Computed values

Calculations on GaAlIn4N6 (Pm, No. 6) (+1% strain applied along the [100] axis) with HSE06 yield a volume of 14 Å³ per atom. With r²SCAN, we obtain for half-Heusler BiPtEr (in the unit cell of ErPtSb) a magnetic moment of 1.0 μB per atom. Calculations on CdPt3 (P-6m2, No. 187) with PBEsol yield a density of states within about 0.2 eV of the Fermi level of 1.071 states/eV per atom, a mean Fermi velocity of 3.791 10⁵ m/s, a shear modulus (Hill average) of 61.23 GPa, a Young's modulus (Hill average) of 168.4 GPa, an elastic constant C11 of 326.2 GPa and an elastic constant C12 of 171.2 GPa. With r²SCAN+D4, we obtain for CaCs2I3Cl (Immm, No. 71) (remark: without LO-TO splitting) a highest zone-center phonon of 267 cm⁻¹. With HSE12s, we obtain for L12 Au3Ni a computed band gap of 0.0 eV. With PET-MAD-S 1.6+D3(BJ) (machine-learned potential), we obtain for InK4I5 (I4/m, No. 87) an elastic constant C44 of 3.08 GPa, a highest zone-centre vibration of the computed cell of 119.7 cm⁻¹, a Poisson's ratio (Hill average) of 0.292, a longitudinal speed of sound in a polycrystal of 2.536 km/s, a transverse speed of sound in a polycrystal of 1.375 km/s and an elastic Debye temperature of 130.9 K. Calculations on InGa3P2As2 (P3m1) with r²SCAN (remark: without LO-TO splitting) yield a highest zone-center phonon of 370 cm⁻¹. Calculations on antiperovskite CuCo3N with PET-OMat-S (machine-learned potential) yield a longitudinal speed of sound in a polycrystal of 6.024 km/s, a transverse speed of sound in a polycrystal of 3.232 km/s and an elastic Debye temperature of 493.3 K. With PBEsol, we obtain for Mg2Si2P2SbAs (P1, No. 1) a bulk modulus of 63 GPa. With HSE06, we obtain for Al6RuTi (P4/mmm, No. 123) a bulk modulus of 134 GPa. Calculations on W2NbZrC2 (Pm, No. 6) with HISS yield a density of states within about 0.2 eV of the Fermi level of 0.312 states/eV per atom. With HSE06, we obtain for SnSiO4 (I-4, No. 82) (-3.6% strain applied along the [100] axis) a computed smallest direct gap of 5.455 eV and an energy relative to the unstrained cell of 3.537 meV/atom.